First-principles data

According to GGA-PBEsol, Ga3AsPSb [P1, No. 1] has a Ga3As2Sb–Ga3P2Sb mixing energy (Imm2 endmembers as reference) of 1.668 meV atom⁻¹.